Simulation summary

## orthorhombic potassium tin oxide K₂SnO₃ (Pnma), neutral Sn vacancy defect (Vac_{Sn}), 24 atoms per supercell, pure elements as reference
DFT (r2SCAN) results
remark: doubtful: it includes the strain energy of another functional's geometry
defect formation enthalpy ΔHf: 8.39 eV

## orthorhombic ordered Sc₀.₇₅Al₀.₂₅N (Cmmm), neutral N vacancy defect (Vac_{N}) (next to 1 Al and 5 Sc), 32 atoms per supercell, pure elements as reference
DFT (PBE) results
remark: doubtful: it includes the strain energy of another functional's geometry
defect formation enthalpy ΔHf: 3.82 eV

## In3Ga2AlP6 (P3m1), neutral Ga interstitial, 36-atom cell, from the pure elements
DFT (PBE) results
remark: doubtful: it includes the strain energy of another functional's geometry
defect formation enthalpy ΔHf: 3.20 eV

## orthorhombic zirconium platinum silicide ZrPtSi₂ (Pmn2₁), neutral Si vacancy defect (Vac_{Si}) (next to 4 Pt, 3 Si and 3 Zr), 32 atoms per supercell, pure elements as reference
MACE-MPA-0 (machine-learned potential) results
defect formation enthalpy ΔHf: 0.04 eV